DFT results

With PBEsol, we obtain for Be3Zn3P4 in Pmm2, #25 a density of 3.71 g/cm³ and an energy above competing phases of 39 meV/atom.

Calculations on Sc5Pd2H6 in I4/mmm, #139 with r2SCAN yield a net magnetic moment of 0.00 μB/atom.

With r²SCAN+U, we obtain for SrFe2SiO5 in P2_12_12_1, #19 a net magnetic moment of 0.00 μB/atom.

Calculations on gallium orthotantalate in Pnc2, #30 (without spin polarization) with r2SCAN yield a volume of 10.6 Å³/atom.

With r²SCAN+rVV10, we obtain for SrAs2O6 in P63/mcm a computed least direct gap of 4.65 eV.

With r2SCAN, we obtain for Ti2GeWN6 in P2_1/c, #14 a net magnetic moment of 0.00 μB/atom.

With r2SCAN, we obtain for K3CoSn4 in Pmmn, #59 a formation energy of -0.16 eV/atom.

Calculations on TiCu4As2P2 in R-3m, #166 with r²SCAN+rVV10 yield a density of 6.00 g/cm³, a cohesive energy of 4.15 eV/atom and a states at Fermi level of 0.219 per eV per atom.

With HSEsol, we obtain for CaBe(CO3)2 in C2, #5 a formation energy of -2.23 eV/atom.

With r2SCAN, we obtain for MgNb2Si in Pmc2_1, #26 a formation energy of -0.43 eV/atom.

With r²SCAN+U, we obtain for cobaltous oxide in Fm-3m, #225 a shear modulus of 79 GPa and a Young's modulus of 210 GPa. In the lab, CoO (cubic, Fm-3m) shows a shear modulus of 70 GPa (polycrystal, 293 K) and a Young's modulus of 186 GPa (polycrystal, 293 K).

Calculations on Co2NbTe6 in C2/m, #12 with r2SCAN yield a formation energy of -0.26 eV/atom.

With r2SCAN, we obtain for CoPdGe in Pnma, #62 a largest atomic moment of 0.92 μB, a magnetisation of 0.24 T, a size of the spin polarisation at Fermi level of 53 % and a lead of parallel spins over the best other order of 13 meV per magnetic atom.

Calculations on ZnRh2SiS6 in Imm2 with r²SCAN+rVV10 yield a net magnetic moment of 0.00 μB/atom.

With r2SCAN, we obtain for the LuMoO4F(010) surface in P2_1/c, #14 a surface energy of 0.50 J/m2.

Calculations on CoRu in Pmma, #51 with r2SCAN yield a largest atomic moment of 1.68 μB, a magnetisation of 0.00 T, a size of the spin polarisation at Fermi level of 0.00 % and a lead of parallel spins over the best other order of -28 meV per magnetic atom.

With r2SCAN, we obtain for AuBe12 in I4/mmm a volume of 8.8 Å³/atom.

With the filling of voids (a learned potential's choice of filling), we obtain for CrTi3Se6S2 in R-3m, #166 a Mg atoms taken up per formula unit of 1.

Calculations on Y2TaTe5 in P-1, #2 with r²SCAN+rVV10 yield a volume of 32.2 Å³/atom.

Calculations on perovskite NaVF3 with r²SCAN+U yield a formation energy of -3.01 eV/atom.

With r2SCAN, we obtain for Ba2CoS3 in Pnma, #62 a net magnetic moment of 0.00 μB/atom.

Calculations on Ti4CO4 in C2/m with r2SCAN yield a shear modulus of 113 GPa and a Young's modulus of 277 GPa.

With HSEsol, we obtain for HgIn2GeAs4 in I-42m a computed band gap of 0.00 eV.

With HSE06, we obtain for AuGa3O6 in P2_1/c, #14 a formation energy of -1.42 eV/atom.

With r2SCAN, we obtain for ZrTi3TaN5 in R3m, #160 a formation energy of -1.78 eV/atom.

With r²SCAN+rVV10, we obtain for BiSc2O5 in Pc a density of 6.14 g/cm³, an energy above competing phases of 48 meV/atom and a cohesive energy of 5.99 eV/atom.

With r2SCAN, we obtain for Ba2IrO5 in Pnma, #62 (remark: not an altermagnet) a spin polarisation of a current along its best direction of 0.00 %, a largest altermagnetic splitting of 0.00 eV and a mean altermagnetic splitting of 0.000 eV.

With r²SCAN+rVV10, we obtain for ZrSnO3 in P21/c a formation energy of -2.83 eV/atom.

Calculations on TiWF6 in P-1, #2 with r2SCAN (remark: the magnetic order is undecided) yield a net magnetic moment of 0.50 μB/atom.

Calculations on Pb3S in P4/nmm, #129 with r²SCAN+rVV10 yield a formation energy of -0.32 eV/atom.

Calculations on Y2Te2S in Fddd, #70 with r²SCAN+rVV10 yield a net magnetic moment of 0.00 μB/atom.

With r2SCAN, we obtain for the (010) surface of FeNbTe2 in Pmna a work function of 4.48 eV.